Calculated properties

| Formula | Space group | Theory | Fermi-level density of states [per eV per atom] |
|---|---|---|---|
| Pd8Ge2Si | C2/m | DFT-r2SCAN | 0.33 |
| La6PSe2S3 | C2/m | r2SCAN+rVV10 | 0.50 |
| Pd₆AuH₃ | P1, triclinic | DFT-r2SCAN | 0.28 |
| Cs₂Ni₂US₄ | C2/m, monoclinic | DFT-r2SCAN | 0.45 |